crystal; space group; case; functional; result
calcium lead telluride (CaPbTe2); P4/mmm; -; HSE06; calculated band gap Eg 1.43 eV
zircon-type yttrium arsenate; I4_1/amd; -; HSE06; calculated band gap Eg 6.19 eV
TiVTc2; Fm-3m; (331) surface; r²SCAN; surface energy γ 3.13 J m-2
manganese carbide (Mn4C); Pm-3m; -; r2SCAN+DMFT at 600 K with a fixed double counting; "relative change in resistivity for a tenfold reduction in the assumed scattering rate 1 %; paramagnetic PF (DMFT, 600 K) 0.0 μW/(cm K²); paramagnetic-state electron thermal conductivity at 600 K from dynamical mean-field theory 7.1 W/mK"
intermetallic Y2Cu2Sn; Cmmm; -; r²SCAN; net magnetic moment μ 0.00 μB per atom
strontium tantalum nitride (SrTa2N4); Cmcm; -; HSE06; calculated band gap Eg 1.15 eV
calcium manganese nitride (Ca8Mn3N8); C2/m; -; r²SCAN; "shear elastic modulus 46 GPa; modulus of elasticity 116 GPa"
FeHfCl6; P-31c; -; HSE06+D3; calculated band gap Eg 3.72 eV
potassium nickel phosphate; Pna2_1; -; r2SCAN+U; net magnetic moment μ 0.00 μB per atom
barium sulfide (Ba2S3); I4_1md; -; r2SCAN+rVV10; volume 28.5 Å³ per atom
lithium tin selenide (Li2SnSe3); Cc; -; r2SCAN+rVV10; "max. AOFM for longitudinal acoustic waves 37.40 10⁻¹⁵ s³/kg; maximum Brillouin figure of merit n⁷p²/(ρv) 465.7 10⁻⁹ m² s/kg; dn_avg/dP 23.29 10⁻³ per GPa; stress-optical constant C_max 25.5 per TPa"
Zr8O3N2 (100) surface; C2/m; -; r²SCAN; surface energy γ 1.65 J m-2
Sc8As4S3; C2/m; -; isotropic Eliashberg theory in r2SCAN; isotropic Eliashberg Tc (r2SCAN) 0.0 K
osmium arsenide (OsAs4); C222_1; -; r²SCAN; "shear elastic modulus 86 GPa; modulus of elasticity 211 GPa"
LuIrSn; P-62m; element: Sn; r²SCAN; "site-to-site spread in ¹¹⁹Sn isomer shift (δ_max − δ_min) 0.00 mm/s; ¹¹⁹Sn quadrupole splitting 0.56 mm/s"
Ruddlesden–Popper Sr3Ti2O7 (001) surface; I4/mmm; -; r²SCAN; ionization energy 4.03 eV
intermetallic LiPd6Al; P4/mmm; -; phonons alone in r2SCAN, at 300 K; electronic mean free path ℓ at T = 300 K calculated with r²SCAN 7.4 nm
InGeO3; P-31m; -; HSE06; calculated band gap Eg 3.32 eV
intermetallic SrCu4Ag (201) surface; Cmmm; -; r²SCAN; work function 3.37 eV
GeSi3; P-4m2; -; HSE06; "calculated direct band gap 1.20 eV; density 3.14 g/cm3; energy relative to the most stable decomposition products 10 meV per atom"
intermetallic RuPtBe2; Fm-3m; -; the Boltzmann equation for a metal (on r2SCAN's electron-phonon coupling, with PBEsol's spin-orbit correction); "conduction-electron mean free path at 300 K calculated with r2SCAN plus any correction for spin-orbit interaction 6.9 nm; phonon contribution to the electrical resistivity at 300 K 9.34 micro-ohm cm; 300 K resistivity of 8-nm-wide square nanowires from r2SCAN, corrected for spin-orbit interaction where applicable 15.5 micro-ohm cm; electron transport relaxation time τtr at 300 K (Drude model, r2SCAN, incl. any SOC correction) 8.9 fs; maximum-to-minimum directional resistivity ratio from r2SCAN with any spin-orbit coupling correction 1.00; r2SCAN electron-phonon resistivity at 300 K in the lowest-resistivity direction, including any SOC correction 9.34 micro-ohm cm"
intermetallic Ta2Be3Zn; R-3m; spin-orbit: if heavy; Eliashberg theory (on r2SCAN's linear response, with PBEsol's spin-orbit correction); "r2SCAN superconducting transition temperature from isotropic Eliashberg theory including any spin-orbit correction 0.0 K; superconducting transition temperature from anisotropic Eliashberg theory in r2SCAN, including any correction for spin-orbit coupling 0.0 K; electron-phonon mass enhancement parameter λ 0.30; α²F-weighted log-average phonon energy from r2SCAN, including any correction for SOC 23.7 meV; Sommerfeld coefficient γ (r2SCAN, SOC-corrected where applicable) 7.02 mJ/(mol K²); λ⟨ω²⟩ (r2SCAN, with any SOC correction) 329 meV²"
tantalum tungsten oxide (Ta12WO33); C2; -; the Bethe-Salpeter equation (on r2SCAN's bands); "BSE binding energy of the lowest singlet exciton 0.770 eV; energy difference ΔE between the first non-dark singlet state and the lowest singlet state 646 meV; singlet–triplet exchange splitting of the lowest exciton 7.2 meV"
strontium vanadium oxide (Sr2V3O9); Cc; gap: HSE06, wavelength: 270, thickness: 500; r2SCAN+U; calculated Kane energy EP of the lowest direct interband transition 0.00 eV
Sr3ZnTa2O9; P-3m1; gap: own; r2SCAN, with independent particles; "largest principal refractive index in the long-wavelength limit 2.09; WDD single-effective-oscillator energy Eo 8.2 eV"
intermetallic Hf2MoAl3 (10-10) surface; P6_3/mmc; -; r²SCAN; work function 3.73 eV
intermetallic ScCu4Hg; F-43m; -; r²SCAN; E_f -0.23 eV/atom
Rb2Mg2Si2O7 (10-10) surface; P-31m; -; r²SCAN; surface energy γ 0.56 J m-2
Heusler Cu2TiIn; Fm-3m; -; r2SCAN, with independent particles; "film extinction coefficient at 365 nm 2.01; real part of the film's complex refractive index at 365 nm 3.83"
chromium dioxide; Pnma; -; r2SCAN+U; calculated band gap Eg 0.00 eV
yttrium platinum selenide (Y2PtSe); P6_3/mmc; -; r²SCAN; "shear elastic modulus 38 GPa; modulus of elasticity 99 GPa"
Sc2Ni3Be; R-3m; (11-23) surface, no spin; r²SCAN; work function 3.75 eV